- ordered CuMgAs0.25P0.75 in No. 215: GGA-PBE theoretical E_g^dir 0.501 eV
- bismuth titanium oxide BiTiO3 in No. 160: PET-OMat-S (machine-learned potential) atomic volume 13.0 A^3/atom
- platinum cobalt silicide PtCoSi2 in No. 31: AM05 DOS near E_F (about ±0.2 eV) 0.232 states/eV per atom
- NdO6PbTaZn in No. 216, pressurized to 10 GPa: MACE-MPA-0 (machine-learned potential) atomic volume 12.5 A^3/atom
- ordered Sn0.25Ge0.75O2 in No. 65, -2.4% axial strain in the [010] direction: GGA-PBEsol first-shell Ge bond distance (max.) 1.918 Å, average transverse strain 0.268 %
- Ge2N2O in No. 36, +1% (100) biaxial strain: GGA-PBE effective mass of electrons 0.31 m_0
- ordered PtS0.75Se0.75Te0.5 in No. 6, +4.5% axial strain in the [100] direction: rSCAN DOS near E_F (about ±0.4 eV) 0.205 states/eV per atom
- ordered InP0.5As0.25Sb0.25 in No. 8: r²SCAN formation energy from the elements -0.31 eV per atom
- LaB6 in Pm-3m, +3% shear strain between [110] and [001]: PET-OMat-S (machine-learned potential) E(ε) − E(0) 2.222 meV/atom, shear stress 2.365 GPa
- cubic Na3SbSe4 in No. 217, (001)-plane biaxial strain: +2.4%, cell clamped out of plane: SevenNet-0 (machine-learned potential) E(ε) − E(0) 4.021 meV/atom, average in-plane stress (tensile positive) 0.936 GPa
- CoNi2GeAl2 in P4mm, +2.4% uniaxial strain along [110]: PET-OMat-S (machine-learned potential) E(ε) − E(0) 3.003 meV/atom, uniaxial stress σ (positive in tension) 3.335 GPa
- hcp Os: GGA-PBEsol Debye temperature from elastic wave velocities 485.4 K; vs experimental value: Debye temperature = 500 K (low-temperature value)
- ordered Ba2Mo0.5W0.5CrO6 in No. 139: LDA (remark: not the ground state) DOS near E_F (about ±0.4 eV) 0.345 states/eV per atom, electron spin polarization in an energy window around E_F 28.04 %, largest atomic spin magnetic moment 2.119 μ_B
- BN in P-6m2, -1% biaxial strain in the (0001) plane: LDA (remark: doubtful) hole effective mass (harmonic mean over directions) 0.901 m_0
- Pb2ZrTiO6 in Pmm2, +1% biaxial strain in the (010) plane: GGA-PBE E(ε) − E(0) 0.994 meV/atom, average in-plane stress (tensile positive) 1.283 GPa
- hexagonal Na3P: r²SCAN density 1.808 g/cc, average nearest-neighbor distance ⟨d_NN⟩ 2.870 Å, lattice parameter along the a axis 4.918 Å, c-axis lattice parameter 8.764 Å, mean distance between the phosphorus site and the 11 closest atoms 3.049 Å; vs experimental value: density = 1.74 g/cm³ (Na3As type, 298 K), a = 4.99, c = 8.815 Å (Na3As type)